RPBE on r2SCAN geometries gives V impurity in Nb₂N [P3̄1m, No. 162] (rich limits set by the pure elements or spontaneous vacancies, ignoring other compounds) (remark: the same calculation in r2SCAN missed its lab check) a Q (V_Nb mechanism, equilibrium, Nb-rich, from the most stable site) of 5.40 eV and an equilibrium Ea for Nb-vacancy-assisted diffusion from the ground-state site, N-rich of 4.18 eV.
DFT (r2SCAN) gives Zr impurity in Nb₄N₃ [I4/mmm, No. 139] (rich limits set by the pure elements or spontaneous vacancies, ignoring other compounds) (remark: this method missed its lab check) a Q (V_Nb mechanism, equilibrium, Nb-rich, from the most stable site) of 5.65 eV and an equilibrium Ea for Nb-vacancy-assisted diffusion from the ground-state site, N-rich of 4.02 eV.